loss of one I atom from adsorbed CH3CH2I to the Mo(110) surface, leaving C2H5* and I*, at a bromine precoverage of 5.3 atoms per nm², periodic surface cell of 1.12 square nanometres by RPBE//rev-vdW-DF2 (remark: the layer rearranges into a higher form than its reference, and a lower one may exist; any barrier to entering the layer is left out) -> transition-state energy referenced to the vapour-phase reactant 0.80 eV
reaction Ru(PhEt)(chd)* → Ru(cyclo[C(CH2CH2)CHCHCHCHCH])(chd)* + H* on Ru(10-15) precovered with 11.8 H per nm², 1.69 nm² cell, PhEt: ethylbenzene, chd: 1,3-cyclohexadiene by r2SCAN+rVV10//rev-vdW-DF2 (remark: the same calculation in rev-vdW-DF2 missed its lab check on clean surfaces' barriers; any barrier to entering the layer is left out) -> transition-state energy referenced to the vapour-phase reactant -3.61 eV
reaction AlI3* → AlI2* + I* on Al-terminated θ-CuAl2(001) precovered with 2.2 Me-amd per nm², 1.83 nm² cell, Me-amd: N,N'-dimethylacetamidinate by optB88-vdW//rev-vdW-DF2 (remark: the same calculation in rev-vdW-DF2 missed its lab check on clean surfaces' barriers; the layer has a lower arrangement that the search missed; the layer rearranges into a higher form than its reference, and a lower one may exist) -> transition-state energy referenced to the vapour-phase reactant -2.33 eV
the reaction cyclo[CH2CH2CH2CH2CH2]* → cyclo[CH2CH2CH2CH2CH]* + H* on Al-terminated D023-ZrAl3(110) by RPBE//rev-vdW-DF2 -> transition-state energy referenced to the vapour-phase reactant 1.58 eV
cleavage of SiH4* into SiH3* + H* on a NiSi2(111) slab terminated by Si and pre-covered by 7.8 CO per nm², periodic surface cell of 1.15 square nanometres by rev-vdW-DF2 (remark: this method missed its lab check on clean surfaces' barriers; the layer has a lower arrangement that the search missed; counts from the reactant's rearranged layer; the top may be too high, as its layer is in a higher form than the reactant's; the layer is metastable; only an estimate, as no saddle converged) -> transition-state energy referenced to the vapour-phase reactant 0.31 eV
elementary step HCHO* → CH2* + O* on CH2CHCH2-covered Rh(111) with 3.0 preadsorbed CH2CHCH2 per nm², periodic surface cell of 1.01 square nanometres by r2SCAN+rVV10//rev-vdW-DF2 (remark: the same calculation in rev-vdW-DF2 missed its lab check on clean surfaces' barriers; any barrier to entering the layer is left out; the slab's lower magnetic state isn't used) -> transition-state energy referenced to the vapour-phase reactant -0.24 eV
reaction Co(tmeda)Cl2* → Co(CH3N(CH2)CH2CH2N(CH3)CH3)Cl2* + H* on Si-terminated CoSi2(111) precovered with 6.1 I per nm², 1.49 nm² cell, tmeda: tetramethylethylenediamine by r2SCAN+rVV10//rev-vdW-DF2 (remark: the same calculation in rev-vdW-DF2 missed its lab check on clean surfaces' barriers; the layer rearranges into a higher form than its reference, and a lower one may exist; the search may have missed a lower arrangement of the layer; the barrier may be too low, as DFT didn't follow the whole path) -> transition-state energy referenced to the vapour-phase reactant 0.54 eV
reaction IrCp(CO)2* → Ir(CO)2* + (Cp)* on Ir(111) precovered with 5.0 O per nm², periodic surface cell of 1.61 square nanometres by rev-vdW-DF2 (remark: this method missed its lab check on clean surfaces' barriers; DFT didn't follow the whole path) -> transition-state energy referenced to the vapour-phase reactant -2.44 eV, coverage-induced shift of the transition-state energy from its clean-surface value, both relative to the gas phase 0.71 eV
SiH2Cl2* → SiH2Cl* + Cl* on Nb-precovered, Si-terminated NbSi2(10-12) (16.9 Nb/nm²), periodic surface cell of 1.53 square nanometres by r2SCAN+rVV10//rev-vdW-DF2 (remark: the same calculation in rev-vdW-DF2 missed its lab check on clean surfaces' barriers; the layer has a lower arrangement that the search missed; the surface itself rearranges; the layer is metastable; further bonds break past the saddle) -> transition-state energy referenced to the vapour-phase reactant -3.51 eV
SiHCl3* dissociation into SiHCl2* and Cl* on the Si-terminated (112) surface of tetragonal MoSi2 with 14.5 preadsorbed F atoms per nm², periodic surface cell of 1.24 square nanometres by optB88-vdW//rev-vdW-DF2 (remark: the same calculation in rev-vdW-DF2 missed its lab check on clean surfaces' barriers; the layer has a lower arrangement that the search missed; the surface itself rearranges; the layer rearranges into a higher form than its reference, and a lower one may exist; may include a further rebuilding of the surface) -> transition-state energy referenced to the vapour-phase reactant 2.58 eV, coverage-induced shift of the transition-state energy from its clean-surface value, both relative to the gas phase 2.44 eV
reaction [CH3][N]1[SiH]2[N]([CH3])[C]12[CH3]* → cyclo[C(CH3)(NCH3)N(CH3)SiH]* on Ni/Si-terminated NiSi(010) (axes b < a < c) by optB88-vdW//rev-vdW-DF2 (remark: the same calculation in rev-vdW-DF2 missed its lab check; it probably has a faster way to split; further bonds break past the saddle; the top lies below the separated reactants or products) -> transition-state energy referenced to the vapour-phase reactant -2.86 eV
bond scission step AlCl3* → AlCl2* + Cl* on the Al/Sc-terminated (111) facet of Al3Sc decorated with Al adatoms at 16.4 nm⁻², periodic surface cell of 1.16 square nanometres by optB88-vdW//rev-vdW-DF2 (remark: the same calculation in rev-vdW-DF2 missed its lab check on clean surfaces' barriers; the surface itself rearranges; further bonds break past the saddle) -> transition-state energy referenced to the vapour-phase reactant -1.42 eV, coverage-induced shift of the transition-state energy from its clean-surface value, both relative to the gas phase 0.33 eV
Ru(CO)4(a) → Ru(CO)3(a) + CO(a) on Al-terminated RuAl(100) with 7.4 adsorbed CO per nm², periodic surface cell of 1.07 square nanometres by RPBE//rev-vdW-DF2 -> transition-state energy referenced to the vapour-phase reactant -0.03 eV, coverage-induced shift of the transition-state energy from its clean-surface value, both relative to the gas phase 1.91 eV
SiCl4* dissociation to SiCl3* and Cl* on the Co/Si-terminated CoSi(100) surface at a preadsorbed PF3 coverage of 3.4 nm⁻², periodic surface cell of 1.17 square nanometres by rev-vdW-DF2 (remark: this method missed its lab check on clean surfaces' barriers; any barrier to entering the layer is left out; DFT didn't follow the whole path) -> transition-state energy referenced to the vapour-phase reactant -0.22 eV
dissociation of adsorbed Zn(C2H5)(acac) into adsorbed Zn(acac) and adsorbed C2H5 on Co(0001), acac: acetylacetonate by RPBE//rev-vdW-DF2 (remark: the top lies below the separated reactants or products) -> transition-state energy referenced to the vapour-phase reactant 0.69 eV
CO2(ads) → CO(ads) + O(ads) on Si-terminated Mo3Si(110) at a CO precoverage of 3.0 nm⁻², periodic surface cell of 1.35 square nanometres by optB88-vdW//rev-vdW-DF2 (remark: the same calculation in rev-vdW-DF2 missed its lab check on clean surfaces' barriers; any barrier to entering the layer is left out) -> transition-state energy referenced to the vapour-phase reactant -0.13 eV